Calculated properties

crystal & space group & theory & DOS within ~0.2 eV of EF [states/eV per atom] \\
\hline
monoclinic MoPbSe3Te & #6 & HSE06 & 0.357 \\